With HSE06 on r2SCAN geometries, we obtain for an O atom (bonded to 3 In at 2.05 to 2.09 Å) in amorphous In-Zn oxide (In:Zn = 2:1) (defect-free, quenched sample 7) (remark: such values missed their lab check; a learned potential made the glass) a C_Q (e²qQ/h) of ¹⁷O of 3.24 MHz.
Calculations on an O atom (bonded to 3 Ga; 3.94 Å from the defect) at interstitial H (charge -1; as H on metal; nearest metals In at 1.9 Å, In at 2.0 Å, Ga at 2.7 Å, In at 3.1 Å and Zn at 3.2 Å) in amorphous indium gallium zinc oxide with an atomic ratio of In:Ga:Zn = 2:3:1 with LAK on r2SCAN geometries (remark: such values missed their lab check; a learned potential made the glass; usually not the lowest form at this charge; includes a lasting rearrangement of the glass) yield a C_Q (e²qQ/h) of ¹⁷O of 4.82 MHz.